{"formula": "Na2BaMgPNO8", "sg": "P3", "xc": "HSE", "remark": "doubtful: it includes the strain energy of another functional's geometry", "alloy formation enthalpy from the P-3 parent compounds Na2BaMgP2O8 and Na2BaMgN2O8 [meV atom⁻¹]": 5.558}